DFT results

With rev-vdW-DF2, we obtain for the band of the Si-Si stretch of Si bonded to two Si (mixed with the motion of the slab's own bonds; one mode per cell) at the reacting site after the step SiH2* → Si* + H2(g) (bridging the two atoms of one dimer (Si and Si)) on otherwise clean Si(001)-(2×1) surface (cell covering 2.4 square nanometres) (remark: the product may have lower forms) a harmonic wavenumber of 467 cm-1.